* Hg3As2O2F8 in P-1: r²SCAN+rVV10 E_f -1.76 eV/atom
* Fe3Sn2Ge in P6/mmm: r²SCAN highest magnetic moment on any atom 2.58 Bohr magnetons, μ_0M_s 0.80 T, abs(P(EF)) 15 %, energetic preference for ferromagnetism over the lowest-lying alternative ordering 23 meV per magnetic atom
* BaSb2Te2S2 in P2_1/m: HSE calculated smallest valence-to-conduction band separation at the same k-point 0.40 eV, calculated band-gap energy (incl. SOC) 0.23 eV
* Ru3OsB8 in Pmm2: r²SCAN crystallographic density Dx 8.91 g/cm³, ΔE vs. competing phases -1 meV atom⁻¹, cohesive energy Ec 6.67 eV/atom, total density of states (TDOS) at EF 0.18 per eV per atom
* KNi2Se3 in R-3m: r²SCAN magnetic moment 0.00 μ_B/atom
* PaBO4 in I4_1/amd: r²SCAN, of the electrons alone, at long wavelengths RI 2.247, optical birefringence 0.004
* KAl2Ge in P4/nmm: r²SCAN, from the Fermi surface mean intraband plasma frequency 4.05 eV
* Rb3AuPb4H2 in Cm: HSE calculated bandgap energy 0.57 eV
* cotunnite-type SrH2: the Bethe-Salpeter equation (on r²SCAN's bands) Eb^BSE (lowest singlet exciton) 0.842 eV, first bright exciton energy above S1 0.000 meV, energy of the first non-dark singlet exciton relative to the lowest singlet 0.000 meV, total oscillator strength of the first bright excitonic transition 7.39 per nm³, oscillator strength f of the lowest-energy bright exciton, maximized over light polarization 22.2 per nm³, exciton singlet–triplet splitting 242.7 meV
* LiBO2 in Pmc2_1: HSE E_f -2.41 eV/atom; vs measured: LiBO2 (P21/c): formation enthalpy = -246.7 kcal/mol, or -2.674 eV/atom (298 K)
* KTaNbO5 in Amm2: r²SCAN+rVV10 volume 12.4 Å³ per atom
* NiGe3P4 in P-43m: HSE calculated smallest valence-to-conduction band separation at the same k-point 0.42 eV
* Ba2La2MgW2O12 in R-3: HSE calculated bandgap energy 4.88 eV
* KCuZnTe2 in I-4m2: r²SCAN+rVV10 E_f -0.62 eV/atom
* Li2PbSe2 in P-3m1: r²SCAN+rVV10 crystallographic density Dx 5.58 g/cm³, ΔE vs. competing phases 28 meV atom⁻¹, cohesive energy Ec 3.44 eV/atom
* Au3TaTe4 in P-43m, temperature: 300, mass of: Au, mass: 107.9: Boltzmann equation in r²SCAN, with Au's mass set to 107.9 average lattice thermal conductivity at 300 K (BTE, r2SCAN) with the atomic mass of one element changed 1.94 W/m-K, phonon thermal conductivity κph in the highest-κ direction at 300 K, from the Boltzmann equation with r2SCAN and a modified mass for one element 1.94 W/m-K, lattice thermal conductivity along the least conductive direction at 300 K (BTE, r2SCAN, one element's atomic mass modified) 1.94 W/m-K, ratio of maximum to minimum directional lattice thermal conductivity at 300 K from the Boltzmann transport equation with r2SCAN and an altered atomic mass for one element 1.00, κ_lat (avg., isotopically pure, 300 K, r2SCAN-BTE, mass of one element modified) 1.95 W/m-K, mean fractional linewidth ⟨Γ/ω⟩ at T = 300 K from the phonon BTE (r2SCAN, one element assigned a different mass) 3.7 %